First-principles data

Q: What does DFT-r2SCAN give for Cu2MgO4 in #74 (remark: doubtful)?
A: The N(E) within ~0.4 eV of E_F is 0.461 states/eV per atom, the largest local magnetic moment (spin contribution) is 0.682 μB and the spin polarization ratio near the Fermi energy is -62.07 %.